First-principles data

At the r²SCAN level, a B interstitial (Bᵢ) in cubic vanadium monocarbide in Fm-3m (energetically preferred site, B with 4 C and 4 V neighbors) (remark: run without spin, though r2SCAN would give the crystal moments) shows a shortest B-C interatomic distance of 1.69 Å, a shortest B-V interatomic distance of 2.08 Å and a distance between the B atom and the closest C site of the perfect lattice of 1.80 Å.
At the ωB97X-D3(BJ) level, gaseous BMe2(tBu) (name: (tert-butyl)dimethylborane) shows a shortest distance from the central boron atom to a ligand carbon atom of 1.577 Å, a largest B–C separation between centre and ligand of 1.595 Å, a minimum bond angle θ(C–B–C) of 119 ° and a largest angle subtended at B by two C atoms of 121 °.